DFT results

* AlMe3 adsorbed on the bare (110) surface of RuO2, coverage 0.85 per nm², reacted: split into AlCH3 (on O and Ru) and C2H6 (unbound), 2 Al-C bonds opened and 1 C-C bond formed: rev-vdW-DF2 (remark: the same calculation in r2SCAN+rVV10 missed its lab check; counts from the monomer, though the vapour can be largely dimers; other products may be lower) reaction energy for chemisorption from the gas, with reaction at the surface (negative = exothermic) -4.16 eV